Calculated properties

## triclinic ordered BeZn0.75Cd0.25Se2 [P1]
MACE-MPA-0 (machine-learned potential) results
ΔEf: -0.73 eV atom⁻¹

## KRbAg2O4 [Amm2]
r2SCAN+D4 results
ΔEf: -0.77 eV atom⁻¹

## trigonal Hf2Zr2P [P-3m1]
hybrid DFT (HSE06) results
ΔEf: -0.49 eV atom⁻¹

## tetragonal LiInS2 [P-4m2]
PBEsol+D3(BJ) results
ΔEf: -1.03 eV atom⁻¹

## tetragonal VNi2Zn [P4/mmm]
SCAN results
remark: doubtful: it includes the strain energy of another functional's geometry
ΔEf: -0.23 eV atom⁻¹

## orthorhombic ordered Hf0.5Ti2.5In [Cmmm]
r2SCAN+D3(BJ)-ATM results
ΔEf: -0.17 eV atom⁻¹

## monoclinic Cd3SbCl3 [Pm]
MACE-MPA-0 (machine-learned potential) results
ΔEf: -0.75 eV atom⁻¹

## orthorhombic ordered LaCu2Zn0.5Hg1.5 [C222]
PET-OMat-S (machine-learned potential) results
ΔEf: -0.20 eV atom⁻¹

## monoclinic PdPtAgS3 [C2/m]
DFT (PBEsol) results
ΔEf: -0.33 eV atom⁻¹

## cubic Mn8N [Fm-3m]
optB86b-vdW results
remark: doubtful: it includes the strain energy of another functional's geometry
ΔEf: 0.38 eV atom⁻¹

## rhombohedral Ga2S2Te [R3m]
optB86b-vdW results
remark: doubtful: it includes the strain energy of another functional's geometry
ΔEf: -0.46 eV atom⁻¹

## tetragonal VTa2NbC4 [P4/mmm]
mBEEF results
ΔEf: -0.53 eV atom⁻¹

## Pb4SnS3Se2 [Imm2]
PET-OMat-S (machine-learned potential) results
ΔEf: -0.52 eV atom⁻¹

## hexagonal ZrAgCu [P-6m2]
DFT (LDA) results
ΔEf: -0.11 eV atom⁻¹

## monoclinic SrCaNBr [P2/m]
r2SCAN+D4 results
remark: doubtful: it includes the strain energy of another functional's geometry
ΔEf: -1.66 eV atom⁻¹

## alpha-W2C [P-3m1]
BEEF-vdW results
ΔEf: 0.03 eV atom⁻¹
expt.: formation enthalpy = -26.4 kJ/mol, or -0.0912 eV/atom (298 K)

## trigonal Cu2Al3 [P-3m1]
MACE-MPA-0 (machine-learned potential) results
ΔEf: -0.17 eV atom⁻¹

## rhombohedral ordered Mg0.75Cd0.25S0.25Te0.75 [R3m]
rev-vdW-DF2 results
ΔEf: -0.86 eV atom⁻¹

## monoclinic Na3TaO4 [C2/m]
DFT (PBEsol) results
ΔEf: -2.26 eV atom⁻¹

## tetragonal Y2AsBi [P4/nmm]
hybrid DFT (HSE06) results
ΔEf: -1.00 eV atom⁻¹

## trigonal ordered In0.75Al0.25P0.5Sb0.5 [P3m1]
hybrid DFT (HSE06) results
ΔEf: -0.24 eV atom⁻¹

## ZnSnSe3 [R-3]
DFT (r2SCAN) results
ΔEf: -0.50 eV atom⁻¹

## tetragonal Sr2K2NiO2S2 [I4/mmm]
hybrid DFT (HSE06) results
ΔEf: -1.61 eV atom⁻¹

## rhombohedral Sc2InYN4 [R-3m]
DFT (PBEsol) results
ΔEf: -1.44 eV atom⁻¹

## orthorhombic ordered Cs0.5Na0.5C [Pmmn]
DFT (r2SCAN) results
ΔEf: 0.06 eV atom⁻¹

## WVGeSi3 [Cm]
DFT (PBEsol) results
ΔEf: -0.39 eV atom⁻¹

## hexagonal Nb4SnC2P [P-6m2]
hybrid DFT (HSE06) results
ΔEf: -0.77 eV atom⁻¹

## HgMg3Te2Se2 [Cmm2]
MS0 results
ΔEf: -0.93 eV atom⁻¹

## monoclinic ordered BaZn0.5Cd0.5Sn [C2/m]
r2SCAN+SOC results
remark: doubtful: it includes the strain energy of another functional's geometry
ΔEf: -0.65 eV atom⁻¹

## SnCdSe2 [P63mc]
r2SCAN+rVV10 results
ΔEf: -0.39 eV atom⁻¹

## tetragonal GaAl2BN4 [I-4]
SOGGA results
ΔEf: -1.06 eV atom⁻¹

## triclinic CaC2N2SeS [P-1]
MACE-MPA-0+D3(BJ) (machine-learned potential) results
ΔEf: -0.47 eV atom⁻¹